Calculated properties

MgZrN2 (Pnma) by r2SCAN → mean atoms-in-molecules (AIM) charge on Mg 1.71 e, mean atoms-in-molecules (AIM) charge on Zr 2.31 e, mean atoms-in-molecules (AIM) charge on N -2.01 e
niobium metal (P-1) by r2SCAN → mean atoms-in-molecules (AIM) charge on Nb 0.00 e
Pt3Ca2Ge5 (Ibam) by r2SCAN → mean atoms-in-molecules (AIM) charge on Ca 1.43 e, mean atoms-in-molecules (AIM) charge on Pt -1.15 e, mean atoms-in-molecules (AIM) charge on Ge 0.11 e
TaBa2As3 (Cmce) by r²SCAN+rVV10 → mean atoms-in-molecules (AIM) charge on Ba 1.39 e, mean atoms-in-molecules (AIM) charge on Ta 1.39 e, mean atoms-in-molecules (AIM) charge on As -1.39 e